* pristine monoclinic ZrO₂(-111), surface Zr atom (bonded to 6 O, and to N of the adsorbate; 0.8 Å below the adsorbate-free surface's top heavy atom) beside the adsorbed product of the step SiMe3(NMe2) → SiMe3* + NMe2*, areal coverage of 0.75 per square nanometer: r2SCAN ΔSCF on r2SCAN+rVV10 geometries (remark: its lab check passed, but had no case like this; the product may have lower forms; less sure for a transition metal in a compound) Zr 3d5/2 binding energy shift relative to the substrate peak 0.17 eV, initial-state term of ΔEB(Zr 3d5/2) relative to the substrate line 0.23 eV, core-hole screening contribution to the Zr 3d5/2 BE shift relative to the substrate signal -0.06 eV